Simulation summary

| Compound | System | Theory | Remark | Site-averaged initial-state O 1s CLBE shift relative to the same sites without the defect [eV] |
|---|---|---|---|---|
| InGaZnO₄ (amorphous, low density, 4.75 g/cm³) | 7 O atoms (those within 4 Å of the defect) at interstitial H (charge -1; as H on metal; nearest metals Ga at 1.6 Å, In at 2.2 Å, Zn at 3.5 Å, Zn at 3.8 Å and In at 4.0 Å) | r²SCAN | not checked against measurements; a learned potential made the glass; usually not the lowest form at this charge; without the cell's charged background, about 0.2 eV higher per unit of positive charge | -0.11 |